{"formula": "*Ru(C2H4) → *Ru + *C2H4 on Ru(10-15)", "xc": "optB88-vdW//rev-vdW-DF2", "remark": "the same calculation in rev-vdW-DF2 missed its lab check; no saddle was found on the path", "energy of the proposed path's top above the adsorbed reactant [eV]": 0.16}
{"formula": "MoO(CH2CHCH2)* → MoO* + CH2CHCH2* on Mo(110)", "xc": "RPBE//rev-vdW-DF2", "remark": "no saddle, as the path falls straight to the products", "energy of the proposed path's top above the adsorbed reactant [eV]": 1.29}